At the r2SCAN meta-GGA level, lanthanum oxytelluride (space group P6_3/mmc) shows an elastic modulus c11 of 132 GPa, an elastic modulus c12 of 58.5 GPa, an elastic modulus c13 of 58.3 GPa, an elastic modulus c33 of 167 GPa and an elastic modulus c44 of 54.1 GPa.

According to r2SCAN meta-GGA, Bi2CuIrO8 (space group Cmmm) has an elastic modulus c44 of 26.7 GPa, an elastic modulus c55 of 88.5 GPa and an elastic modulus c66 of 30.4 GPa.

At the r2SCAN+rVV10 level, CsKPdBr4 (space group Pmmm) shows an elastic modulus c11 of 19.9 GPa, an elastic modulus c12 of 7.1 GPa, an elastic modulus c13 of 10.7 GPa, an elastic modulus c22 of 31.4 GPa, an elastic modulus c23 of 5.2 GPa and an elastic modulus c33 of 22.6 GPa.

According to r2SCAN meta-GGA, LaRuGeSi (space group P2_1/m) has an elastic modulus c44 of 58.1 GPa, an elastic modulus c55 of 56.5 GPa, an elastic modulus c66 of 73.2 GPa, an elastic modulus c15 of -12.9 GPa, an elastic modulus c25 of 17.5 GPa and an elastic modulus c35 of -21.0 GPa.

According to r2SCAN meta-GGA, RhPd3Si2 (space group Pmc2_1) has an elastic modulus c11 of 271 GPa, an elastic modulus c12 of 157 GPa, an elastic modulus c13 of 171 GPa, an elastic modulus c22 of 299 GPa, an elastic modulus c23 of 156 GPa and an elastic modulus c33 of 224 GPa.

At the r2SCAN meta-GGA level, PdPt7Bi2P2 (space group I4/mmm) shows an elastic modulus c11 of 210 GPa, an elastic modulus c12 of 149 GPa, an elastic modulus c13 of 109 GPa, an elastic modulus c33 of 227 GPa, an elastic modulus c44 of 35.2 GPa and an elastic modulus c66 of 87.5 GPa.

At the r2SCAN+rVV10 level, C12H8FN3 (space group P-1) shows an elastic modulus c45 of 0.3 GPa, an elastic modulus c46 of 0.1 GPa and an elastic modulus c56 of 1.4 GPa.

According to r2SCAN meta-GGA, La2Ni2Au (space group Cmmm) has an elastic modulus c44 of 17.3 GPa, an elastic modulus c55 of 19.5 GPa and an elastic modulus c66 of 16.8 GPa.